DFT results

1. In4AlP4Sb (space group Imm2): r2SCAN electron band mass 0.09 m₀